Simulation summary

LDA on r2SCAN+rVV10 geometries predicts that a free-standing (010) film of 4 cation layers cut from polar orthorhombic (Pmn21) HfO2 (indexed on a 3.4 × 5.1 × 3.8 Å cell, bare) (remark: not checked against measurements) has a specific surface energy (mean of both faces) of 1.27 J/m², an energy above the bulk monoclinic (P21/c) polymorph of 611.5 meV per cation, a relative energy of the parent bulk polymorph, referenced to bulk monoclinic P21/c of 101.0 meV per cation and a size of the vacuum-level shift from one face to the other of 0.00 eV.
r2SCAN+rVV10 gives an unsupported 5-cation-layer ZrO2 (111) slab cleaved from the monoclinic P21/c phase (2 O per face in a 49 Å² surface unit cell, each replaced with 2 F) (remark: not checked against measurements) a specific surface energy (mean of both faces, relative to the crystal and free HF and H2O at 0 K) of 0.12 J/m², a formation energy relative to bulk monoclinic P21/c and gas-phase HF and H2O at 0 K of 36.4 meV per cation, a ΔE per O → 2 F exchange vs. the bare slab (HF in, H2O out, negative if favorable) of -2.230 eV, a size of the vacuum-level shift from one face to the other of 0.00 eV and a change in ionization potential relative to the bare film (from the bulk VBM, averaged over both surfaces) of 1.26 eV.
r2SCAN+rVV10 predicts that a free-standing (-101) film of 10 cation layers cut from monoclinic (P21/c) Hf0.5Zr0.5O2 (Hf and Zr in alternate planes, bare) (remark: not checked against measurements) has a specific surface energy (mean of both faces) of 1.75 J/m², an energy above the bulk monoclinic (P21/c) polymorph of 381.8 meV per cation and a size of the vacuum-level shift from one face to the other of 0.01 eV.